[LAK on r²SCAN geometries] low-density a-InGaZnO4 model with ρ = 5.24 g·cm⁻³, In atom (bonded to 6 O; 3.60 Å from the defect) at interstitial H (charge -1; as H on metal; nearest metals Ga at 1.6 Å, Zn at 1.8 Å, Ga at 3.0 Å, Zn at 3.2 Å and Ga at 3.3 Å) (remark: such values missed their lab check, which had only other elements; a learned potential made the glass; usually not the lowest form at this charge; the sign means little, as η is near 1): quadrupole coupling C_Q of ¹¹⁵In = -142 MHz